First-principles data

When the (110) surface of Sc2Ni6Si [C2/m] (8.6 Å film) is calculated with r2SCAN+rVV10, the workfunction is 3.8 eV.
When the (311) facet of MoCr intermetallic [Fd-3m, cubic] (5.4 Å film) is calculated with DFT-PBEsol, the workfunction is 4.1 eV.